{"compound": "substitutional Hf on an In site near the amorphous HfO₂/amorphous In₂O₃ interface", "system": "d = 4.1 Å from interface 1 into a-In₂O₃, local coordination 6 × O", "method": "HSE06", "remark": "one site in one model; shallow levels aren't counted", "stable charge state q for any E_F in the a-In₂O₃ gap [e]": 1}
{"compound": "Ga-Zn-O in the amorphous phase (Ga:Zn at. ratio 1:2)", "system": "Ga atom (bonded to 4 O; 3.24 Å from the defect) at interstitial H (charge -1; as H on metal; nearest metals Zn at 1.6 Å, Zn at 2.0 Å, Zn at 2.4 Å, Ga at 2.5 Å and Ga at 2.9 Å)", "method": "r²SCAN", "remark": "such values missed their lab check; a learned potential made the glass; usually not the lowest form at this charge; includes a lasting rearrangement of the glass; the sign means little, as η is near 1", "C_Q(⁷¹Ga) [MHz]": 12.9, "electric-field-gradient (EFG) asymmetry η": 0.90}
{"compound": "W diffusion along the coincidence interface of Mo(001) with TiN(001)", "system": "8:9 coincidence cell, rotation angle 45°, TiN strained by -0.7% and -0.7%", "method": "PBEsol", "remark": "the same calculation in r2SCAN missed its lab check; an idealized interface", "Q ∥ [010] (incl. any defect formation) [eV]": 2.44, "Q ∥ [1̄00] (incl. any defect formation) [eV]": 2.44, "activation energy in the easiest direction minus the bulk value [eV]": -2.03, "Q_gb,min − Q_bulk + E_seg [eV]": -1.87}
{"compound": "(0001) face of hexagonal-phase La₂O₃ after hydroxylation, with OH at an areal density of 10.0 nm⁻²", "system": "surface O atom (bonded to 2 H and 2 La; donating an H bond to O; 0.2 Å above the adsorbate-free surface's top heavy atom) beside reacted B2H6 (rearranged), surface coverage 0.83 nm⁻²", "method": "r2SCAN ΔSCF on r2SCAN+rVV10 geometries", "remark": "its lab check passed, but had no case like this; one of several forms of this termination; the surface is metastable, as it has a lower form; the substrate's O line converged slowly; other products may be lower", "O 1s core-level shift excluding final-state screening, relative to the same line of the substrate [eV]": 2.33}